Calculated properties

Within DFT (r2SCAN), the Bi–Si complex (Bi(Si)–Si(i)) in Si (overall spin moment 0 μB when the defect charge is +3, 1 μB when it is +2) (remark: one charge is never the lowest (negative U); the pair isn't bound at some charges) is found to have a mass-weighted displacement ΔQ between the charge states (+3/+2) of 2.83 amu^½ Å and a largest displacement of an atom between the charge states (+3/+2) of 0.46 Å.
Within RPBE//rev-vdW-DF2, CO on CO-precovered (8.6 nm⁻²) Ni/Si-terminated NiSi(111) (surface cell area 1.16 nm²) (remark: the same calculation in rev-vdW-DF2 missed its lab check on clean surfaces; the layer rearranges into a higher form than its reference, and a lower one may exist) is found to have an adsorption energy (negative if bound) of 0.03 eV and a change in adsorption energy from the clean surface (positive if weaker) of 0.71 eV.
Within r²SCAN ΔSCF on r²SCAN+rVV10 geometries, a surface Ta atom (bonded to H and 5 N; 0.6 Å below the adsorbate-free surface's top heavy atom; one of 3 alike) beside intact adsorbed SiH3(NiPr2) on clean cubic TaN(100) in a distorted geometry (adsorbed at a surface density of 0.65 × 10¹⁴ per cm²) (remark: its lab check passed, but had no case like this; the thin slab distorts; the surface is metastable, as it has a lower form; the slab is probably too thin, so it may be 0.4 eV off; its calibration, in a metal, may not carry over; at best metastable, as a reacted form is lower) is found to have a core-level Ta 4f7/2 binding energy (from the Fermi level, calibrated to one measured line) of 23.75 eV.
In interstitial near the amorphous Al2O3/amorphous InGaZn4O7 interface (4.7 Å into the amorphous InGaZn4O7 from interface 2, bonded to 5 O at charge +3) was studied in hybrid DFT (HSE06) (remark: one site in one model; the defect moves or rebonds away from this site), where its net spin moment (charge state +3) equals 0.00 μB, its length of the In atom's shortest bond, to O (charge state +3) equals 1.999 Å and its intrinsic atomic orbital (IAO) charge of the In atom (charge state +3) equals 1.13 e.
La on Hf's site next to Lu on Hf's site in monoclinic HfO2 [P21/c] (charge -1, spin 1/2, about C1 symmetry, nucleus: La with 7 O at 2.24 to 2.45 Å, part of the defect, 2.3 Å from the atom with the most spin) was studied in r²SCAN on HSE06 geometries (remark: this charge is never the stable one; the isotropic part lacks core polarization), where its isotropic ¹³⁹La hyperfine coupling a equals 187 MHz and its axial ¹³⁹La hyperfine coupling b (A∥ = a + 2b) equals 55.3 MHz.
Within ωB97X-D3(BJ), the gas-phase protonolysis TS for Ta(CH3O)Br4 + CH3OH → Ta(CH3O)2Br3 + HBr (singlet reaction channel) is found to have a magnitude of the imaginary frequency of 424 cm-1 and a total Hirshfeld charge on the first reactant's atoms of 0.00 e.
Within r²SCAN+rVV10//rev-vdW-DF2, solid Hf(C6H10NO2)2(OtBu)2 (C6H10NO2 has SMILES CC([O-])=CC(=O)N(C)C) (molecular solid in C2/c, primitive cell of 2 formula units, assumed to pack like the corresponding titanium compound) (remark: the same calculation in rev-vdW-DF2 missed its lab check on differences between like compounds) is found to have a sublimation enthalpy at 298 K of 160.4 kJ/mol.
the gas-phase protonolysis TS for ZrF3I + HI → ZrF2I2 + HF (singlet reaction channel) was studied in ωB97X-D3(BJ), where its magnitude of the imaginary frequency equals 666 cm-1 and its total Hirshfeld charge on the first reactant's atoms equals -0.09 e.
InAs (F-43m) with Hg replacing 1.56% of the In atoms (2.8×10²⁰ cm⁻³) (periodic dopant array, charge state q = 0, cell fixed to the undoped r2SCAN+rVV10 lattice, no SOC) was studied in DFT (r2SCAN) (remark: the same calculation in HSE06 missed its lab check), where its calculated change in the band gap on doping (between the host-like band edges) equals -0.047 eV.
Within harmonic transition-state theory on RPBE//rev-vdW-DF2, SiH4(ads) → SiH3(ads) + H(ads) on NbSi2(10-12) (Si termination, Si precoverage 13.7 nm⁻²) (surface cell area 1.53 nm²) (remark: the layer has a lower arrangement that the search missed; the reactant is unbound in this method, so this means little) is found to have a log10 of the forward rate constant in s⁻¹ (200 °C) of 3.2, a log10 of the forward rate constant in s⁻¹ (300 °C) of 4.6 and a log10 of the forward rate constant in s⁻¹ (400 °C) of 5.5.
Within LAK on r²SCAN geometries, wz-CdSe (P6_3mc) with 1.39% Br substitution on the Se sublattice, 2.4×10²⁰ cm⁻³ (periodic dopant array, charge state q = 0, cell fixed to the undoped r2SCAN+rVV10 lattice, no SOC) (remark: not checked against measurements) is found to have a calculated band gap of the undoped host of 1.469 eV.
Within harmonic transition-state theory on RPBE//rev-vdW-DF2, the reaction HI* → H* + I* on Ru(0001) precovered with 2.9 tmm per nm² (1.02 nm² cell, tmm: trimethylenemethane) is found to have a log10 of the forward rate constant in s⁻¹ (200 °C) of -0.5, a log10 of the forward rate constant in s⁻¹ (300 °C) of 1.6, a log10 of the forward rate constant in s⁻¹ (400 °C) of 3.0 and a log10 of the backward rate constant in s⁻¹ (300 °C, per site at unit coverages) of -7.1.
Within DFT (r2SCAN), a Ge vacancy (V(Ge)) in α-quartz GeO2 (total magnetic moment 0 μB for q = -2 and 1 μB for q = -3, metastable configuration at q = -2) (remark: a lower electronic state was found; one charge is never the lowest (negative U); an unsure charge correction; one vibration describes it poorly; such values missed their lab check) is found to have a Huang Rhys factor (charge -2, from the geometry of charge -3) of 64, an effective phonon energy (charge -2, along the -2/-3 configuration coordinate) of 48 meV and an effective phonon energy (charge -3, along the -2/-3 configuration coordinate) of 19 meV.
interstitial O near the interface of amorphous Al2O3 on bixbyite In2O3(001) (0.0 Å into the amorphous Al2O3 from interface 2, bonded to 1 Al + 1 In + 1 O at charge +2, bonded to 4 In at charge -2) was studied in TASK (remark: one site in one model; one charge is only metastable; the glass itself may hold the carrier; not converged with the cell's size; the same calculation in HSE06 missed its lab check), where its transition level above valence band of bixbyite In2O3 (+2/+1) equals 0.22 eV and its transition level above valence band of bixbyite In2O3 (+2/0) equals 0.47 eV.
Within ωB97X-D3(BJ), the gas-phase oxidative addition Ru(Me-amd)2(CO) + SiH2Cl2 → Ru(Me-amd)2(SiH2Cl)Cl(CO) (Me-amd: N,N'-dimethylacetamidinate) (remark: a species has a lower, rearranged form; the bond is only partly broken in the product) is found to have a Si-Cl distance (broken bond, in the product) of 2.53 Å, a Si-Cl Mayer bond order (broken bond, in the product) of 0.36, a Ru-Si distance (new bond in the product) of 2.39 Å, a Ru-Si Mayer bond order (new bond in the product) of 0.74, a Ru-Cl distance (new bond in the product) of 2.42 Å and a Ru-Cl Mayer bond order (new bond in the product) of 0.69.
The F–vacancy complex (F(O)–V(O)) in α-Al2O3 (overall spin moment 1 μB when the defect charge is +2, 0 μB when it is +1) was studied in DFT (r2SCAN) (remark: the pair isn't bound at some charges; such values missed their lab check), where its emission width at 0 K (electron capture at charge +2) equals 0.75 eV and its emission width at 0 K (hole capture at charge +1) equals 0.77 eV.
Within PBEsol on rescaled r²SCAN geometries, cleavage on the (10-10) plane of CdSe [P63mc] (wurtzite structure, cut between atomic planes 2.50 Å apart, with Cd and Se outermost on both sides) (remark: not checked against measurements) is found to have a relaxed work of separation (both faces together, in the 1×1 cell) of 0.611 J/m², a rigid work of separation (both faces together, unrelaxed) of 1.141 J/m² and a peak traction (in rigid separation, estimated at r2SCAN's peak opening) of 8.40 GPa.
Within DFT (r2SCAN), a missing In atom near the Al2O3/InP(001) interface, In-terminated on the InP side (InP side of interface 1 (upper cation-terminated (001) face, against Al2O3), 6.5 Å deep, coordinated by 4 P) (remark: one site in one model; shallow levels aren't counted; the defect moves or rebonds away from this site) is found to have a stable charge with the Fermi level at the VBM of InP of 1 e and a stable charge with the Fermi level at the CBM of InP of -3 e.
Within HISS, C replacing O, plus added H, near the interface of an amorphous Al2O3 layer on amorphous InGaZnO4 (1.2 Å into the a-InGaZnO4 from interface 1) (remark: one site in one model; includes a wider rearrangement of the stack; an unsure charge correction; its depth differs with its charge; the passivant doesn't stay bonded at the defect; not checked against measurements) is found to have a passivation reaction energy (negative if exothermic) exchanging atoms with H2 molecules (Fermi level at mid-gap of amorphous InGaZnO4) of -1.48 eV.
An In atom (with a share of the trapped electrons; neighbours O at 2.14, 2.22, 2.27, 2.30 and 2.43 Å; nearest metal Zn at 2.68 Å; 1.85 Å from the defect) at an O vacancy (charge 0; the missing O was bonded to 1 In and 2 Zn; nearest metals Zn at 1.6 Å, Zn at 1.6 Å, In at 1.8 Å, In at 3.1 Å and In at 3.6 Å) in amorphous In-Zn mixed oxide with a molar In-to-Zn ratio of 5:1 was studied in r²SCAN ΔSCF (remark: not checked against measurements; a learned potential made the glass), where its core-level In 3d binding-energy shift (relative to its element's mean in the defect-free film) equals -0.21 eV.
Dissolved In in TiC [Fm-3m] (rich limits set by the pure elements or spontaneous vacancies, ignoring other compounds) was studied in DFT (r2SCAN) (remark: not checked against measurements), where its equilibrium activation energy of diffusion as an interstitial, from its most stable site (Ti-rich) equals 8.10 eV and its equilibrium activation energy of diffusion as an interstitial, from its most stable site (C-rich) equals 8.79 eV.
Within DFT (r2SCAN), N-substituted o-Hf0.5Zr0.5O2 (Pca2₁, polar) with N on 3.12% of anion sites and compensating vacancies on 1.56% of O sites ((111) film, biaxial strain ε = +2%, one quasi-random cation arrangement in a Hf16Zr16O61N2 cell) (remark: not checked against measurements) is found to have a mean static permittivity (at fixed strain) of 26.4, a static permittivity normal to the film (at fixed strain) of 24.3, a mean optical permittivity of 4.93, a static permittivity along the long axis a (at fixed strain) of 22.0, a static permittivity along b (at fixed strain) of 27.8 and a static permittivity along the polar axis c (at fixed strain) of 29.3.
Within harmonic transition-state theory on RPBE//rev-vdW-DF2, the reaction Ni(EtCp)2* → Ni(EtCp)* + (EtCp)* on Al/Ni-terminated NiAl(110) precovered with 11.0 H per nm² (surface cell area 1.64 nm²) (remark: any barrier to entering the layer is left out; may be too fast, as any rise to the separated fragments isn't counted) is found to have a log10 of the reaction probability per collision from the gas (300 °C, if the layer doesn't block it) of -21.1.
Within DFT (r2SCAN), Ba on In's site in ZnInGaO4 [R3m] is found to have a unpaired electrons (charge +1) of 0.0.